First-principles data

ruthenium aluminide (Pm$\bar{3}$m), Ta$_\text{Al}$ defect, chemical-potential range limited by precipitation of the pure elements or by vacancies forming spontaneously, without other compounds as competing phases by optB86b-vdW on r²SCAN geometries (remark: not checked against measurements) → solution energy of Ta under Ru-rich conditions, relative to bulk Ta -1.71 eV, solution energy of Ta under Al-rich conditions, relative to bulk Ta -0.45 eV
an extra Ba atom in organosilicate glass (SiCOH) with one methyl group to each Si, charge 0, mean over cells' lowest sites by DD-PBE0 on r²SCAN geometries (remark: not checked against measurements; the glass is a bond-switching model) → solution energy relative to a free Ba atom -1.40 eV
scandium trialuminide (Pm$\bar{3}$m), one S atom captured by the Al monovacancy, S neighboring 8 Al and 4 Sc, vacancy creation included, reference states: S$_2$(g) for added S, elemental aluminum for removed Al by r2SCAN (remark: not checked against measurements) → heat of solution without zero-point correction 0.06 eV, zero-point-corrected energy of solution ΔE$_{sol}$ 0.06 eV
amorphous SiBCN containing 8 atomic percent hydrogen (modeled as Si$_{28}$B$_{24}$N$_{54}$C$_8$H$_{10}$), one He atom, site of lowest insertion energy in one supercell, nearest atom of the unperturbed glass 3.08 Å from its center, tightest contact He–H 3.08 Å by rev-vdW-DF2 on r²SCAN+rVV10 geometries (remark: not checked against measurements; the glass is a bond-switching model) → insertion energy (from the gas phase, negative when bound) -0.07 eV
cobalt (P6$_3$/mmc), vacancy-trapped boron, FM, B–Co CN = 12, incl. E$_f$(vacancy), μ_B from B$_2$H$_6$ less the released H$_2$ by RPBE (remark: not checked against measurements) → heat of solution without zero-point correction 1.13 eV, zero-point-corrected energy of solution ΔE$_{sol}$ 0.72 eV
Si$_{30}$C$_{10}$O$_{55}$H$_{30}$ supercell representing OSG (SiCOH) with 1 terminal methyl per 3 Si, one Cl2 molecule, site of lowest insertion energy in one supercell, nearest atom of the unperturbed glass 2.51 Å from its center, tightest contact Cl–H 2.92 Å by r²SCAN on r²SCAN+rVV10 geometries (remark: not checked against measurements; the glass is a bond-switching model) → insertion energy (from the gas phase, negative when bound) -0.17 eV
amorphous HfO$_2$ with one added Rh atom, in the 0 charge state, mean over the most stable site of each cell by PBEsol on r²SCAN geometries (remark: not checked against measurements; a learned potential made the glass; the glass settled further in some cells; this method may prefer other sites) → incorporation energy with respect to bulk Rh 2.46 eV, solution energy relative to a free Rh atom -4.22 eV
amorphous Si$_2$N$_2$O with one added Sb atom, in the 0 charge state, mean over the most stable site of each cell by r2SCAN (remark: not checked against measurements; a learned potential made the glass; the guest binds to a flaw of the glass in some cells; the glass settled further in some cells) → incorporation energy with respect to bulk Sb 2.59 eV, solution energy relative to a free Sb atom 0.05 eV
TiTaN2 (I41/amd), Ru on N's site, an ordered alloy by r2SCAN (remark: not checked against measurements) → defect formation energy of dissolved Ru, chemical potentials set by bulk Ru and N$_2$ 7.10 eV
ZrO$_2$ in the amorphous state, one Ne atom, site of lowest insertion energy in one supercell, nearest atom of the unperturbed glass 2.37 Å from its center, tightest contact Ne–O 2.44 Å by r²SCAN+rVV10 (remark: not checked against measurements; a learned potential made the glass) → insertion energy (from the gas phase, negative when bound) 0.22 eV, zero-point energy correction to the solution energy 0.03 eV
amorphous Ti$_{42}$C$_{17}$N$_{41}$ with one added Na atom, largest interstitial voids as initial sites, relaxed, arithmetic mean over sites by r2SCAN (remark: not checked against measurements; a learned potential made the glass) → incorporation energy with respect to bulk Na -0.23 eV
Ti$_2$AlC (P6$_3$/mmc), Ag$_\text{i}$ defect by RPBE on r²SCAN geometries (remark: not checked against measurements) → E$_{sol}$(Ag) vs. bulk Ag 1.27 eV
amorphous Al$_3$O$_3$N with one added In atom, q = +2, midgap Fermi level, mean over the most stable site in each supercell by r²SCAN+rVV10 on r²SCAN geometries (remark: not checked against measurements; a learned potential made the glass) → incorporation energy with respect to bulk In 1.95 eV, solution energy relative to a free In atom -0.70 eV
lead interstitial in methylated silica glass (SiCOH) with two methyls per three silicon atoms, q = +1, midgap Fermi level, mean over the most stable site in each supercell by HSE06 on r²SCAN geometries (remark: not checked against measurements; the glass is a bond-switching model) → solution energy relative to a free Pb atom -0.80 eV
H-free amorphous silicon oxycarbide (9% C) with one extra Ru atom, q = -1, midgap Fermi level, mean over the most stable site in each supercell by r2SCAN (remark: not checked against measurements; the glass is a bond-switching model) → incorporation energy with respect to bulk Ru 4.26 eV, solution energy relative to a free Ru atom -2.02 eV
a-Si:H with 10 at.% H (H$_{12}$Si$_{108}$ model), one H2 molecule, min.-energy site, 1 cell, d(center–nearest atom) = 2.32 Å in pristine glass, min. contact d(H···H) = 2.17 Å by r²SCAN+rVV10 (remark: not checked against measurements; a learned potential made the glass) → insertion energy (from the gas phase, negative when bound) -0.07 eV, zero-point energy correction to the solution energy 0.06 eV
added indium atom in sp²-hybridized amorphous BN, q = +3, midgap Fermi level, mean over the most stable site in each supercell by PBEsol on r²SCAN geometries (remark: not checked against measurements; the glass is a bond-switching model; the glass settled further in some cells; charge or spin leaves the guest in some cells; an electronic state is unsure) → incorporation energy with respect to bulk In 4.13 eV, solution energy relative to a free In atom 1.40 eV
vanadium mononitride (P$\bar{6}$m2), Ru$_\text{N}$ defect, chemical-potential range limited by precipitation of the pure elements or by vacancies forming spontaneously, without other compounds as competing phases by RPBE on r²SCAN geometries (remark: not checked against measurements) → solution energy of Ru under V-rich conditions, relative to bulk Ru 6.79 eV, solution energy of Ru under N-rich conditions, relative to bulk Ru 8.73 eV
Ni3Al (Pm-3m), B trapped at a vacancy of Ni, B next to 5 Ni, including the vacancy's formation, B taken from α-rhombohedral B, removed Ni referred to the pure element by PBEsol on rescaled r²SCAN geometries (remark: not checked against measurements; run without spin, though r2SCAN would give the crystal moments) → heat of solution without zero-point correction 0.35 eV
tungsten (Im$\bar{3}$m), Na$_\text{W}$ defect by r2SCAN (remark: not checked against measurements) → E$_{sol}$(Na) vs. bulk Na 3.81 eV
cobalt aluminide (Pm$\bar{3}$m), one F atom captured by the Al monovacancy, F coordination: 4 Al + 1 Co, one Co shifted from Co site to Al site, includes vacancy creation, F source: HF (H$_2$ evolved), reference for removed Al: pure element by r²SCAN+rVV10 on rescaled r²SCAN geometries (remark: not checked against measurements; run without spin, though r2SCAN would give the crystal moments; run without spin, though it lies lower with spin) → heat of solution without zero-point correction 4.87 eV, solution energy E$_{sol}$ with r²SCAN ZPE 4.79 eV
ditantalum nitride (P$\bar{3}$1m), Mo$_\text{i}$ defect by r2SCAN (remark: not checked against measurements; a lower, disordered structure isn't counted; it pushes an atom of N off its site) → E$_{sol}$(Mo) vs. bulk Mo 8.37 eV
organosilicate glass (SiCOH) with two methyl groups to three Si (modelled as Si27C18O45H54), one He atom, at one cell's lowest site, centred 3 Å from the nearest atom of the undisturbed glass, closest contact He to H 3.01 Å by rev-vdW-DF2 on r²SCAN+rVV10 geometries (remark: not checked against measurements; the glass is a bond-switching model) → insertion energy (from the gas phase, negative when bound) -0.06 eV
dititanium nitride (P4$_2$/mnm), one C atom captured by the N monovacancy, C neighboring 6 Ti, incl. N vacancy formation, μ_C from CH$_4$ with H$_2$ as product, μ_N from pure N by PBEsol on rescaled r²SCAN geometries (remark: not checked against measurements) → heat of solution without zero-point correction 3.48 eV, solution energy E$_{sol}$ with r²SCAN ZPE 2.94 eV
interstitial Na atom in amorphous hydrogenated silicon carbonitride, a-SiCN:H, containing 39 at.% H, in the 0 charge state, mean over the most stable site of each cell by r²SCAN+rVV10 on r²SCAN geometries (remark: not checked against measurements; the glass is a bond-switching model; charge or spin leaves the guest in some cells; the glass settled further in some cells) → incorporation energy with respect to bulk Na 0.34 eV, solution energy relative to a free Na atom -0.79 eV
amorphous Si$_{44}$N$_{62}$H$_{26}$ (a model of SiN:H at 20 at.% H concentration), one CH4 molecule, min.-energy site, 1 cell, d(center–nearest atom) = 2.72 Å in pristine glass, min. contact d(H···H) = 2.21 Å by r²SCAN+rVV10 (remark: not checked against measurements; the glass is a bond-switching model) → insertion energy (from the gas phase, negative when bound) -0.44 eV, zero-point energy correction to the solution energy 0.03 eV
amorphous HfSiO$_4$ with one added Ir atom, q = +2, midgap Fermi level, mean over the most stable site in each supercell by DD-PBE0 on r²SCAN geometries (remark: not checked against measurements; a learned potential made the glass) → solution energy relative to a free Ir atom -3.02 eV
ZrB2 (P6/mmm), Ni on Zr's site by RPBE on r²SCAN geometries (remark: not checked against measurements; may not be converged with the cell's size) → dissolution energy of Ni with elemental bulk Ni and Zr as reference states 4.33 eV
titanium silicocarbide (P6$_3$/mmc), Ru$_\text{Ti}$ defect, energetically preferred site among the inequivalent ones by r2SCAN (remark: not checked against measurements) → dissolution energy of Ru with elemental bulk Ru and Ti as reference states 1.99 eV
amorphous Si$_4$O$_5$N$_2$ with one added In atom, q = +3, midgap Fermi level, mean over the most stable site in each supercell by HSE06 on r²SCAN geometries (remark: not checked against measurements; a learned potential made the glass) → solution energy relative to a free In atom 3.34 eV
single In impurity atom in glassy SiOₓ with x = 1.5, in the 0 charge state, mean over the most stable site of each cell by HSE06 on r²SCAN geometries (remark: not checked against measurements; the glass is a bond-switching model) → solution energy relative to a free In atom -0.43 eV
added lithium atom in amorphous SiO$_2$ with OH/Si = 1/6, q = +1, midgap Fermi level, mean over the most stable site in each supercell by DD-PBE0 on r²SCAN geometries (remark: not checked against measurements; the glass is a bond-switching model) → solution energy relative to a free Li atom -4.38 eV